DFT results

formula	symmetry	theory	result
Mg3Pt3As4	No. 215	PET-OMat-S (machine-learned potential)	C44 12.05 GPa
ordered In0.5Sc0.5N	No. 122	PBE	calculated bandgap 1.91 eV